First-principles data

TiSi<sub>2</sub> (titanium disilicide) (Fddd, orthorhombic), C54 structure, axes b < a < c, in compression along [010], other stresses relaxed by r2SCAN meta-GGA (remark: past the first instability in r2SCAN) -> length of the most stretched Si–Si bond at 14% compressive strain 2.839 Å, length of the most stretched Si–Si bond at 14.6% compressive strain 2.862 Å, length of the most stretched Si–Si bond at 15.3% compressive strain 2.889 Å, length of the most stretched Si–Si bond at 15.6% compressive strain 2.908 Å, length of the most stretched Si–Si bond at 16% compressive strain 2.932 Å
CoSi<sub>2</sub> (cobalt disilicide) (Fm-3m, cubic), CaF2 prototype, biaxial strain ε<sub>xx</sub> = ε<sub>yy</sub> > 0 with σ<sub>zz</sub> = 0, z normal to (110) by r2SCAN meta-GGA (remark: past the first instability in r2SCAN) -> length of the most stretched Si–Si bond at 6% biaxial strain 3.052 Å, length of the most stretched Si–Si bond at 8% biaxial strain 3.177 Å, length of the most stretched Si–Si bond at 10% biaxial strain 3.278 Å, length of the most stretched Si–Si bond at 12% biaxial strain 3.379 Å, length of the most stretched Si–Si bond at 13.5% biaxial strain 3.447 Å, length of the most stretched Si–Si bond at 13.8% biaxial strain 3.461 Å